Computed values

formula; space group; method; modulus of rigidity (G) [GPa]; E-modulus [GPa]
NaNi₄O₈; C2/m, #12; r2SCAN; 66; 172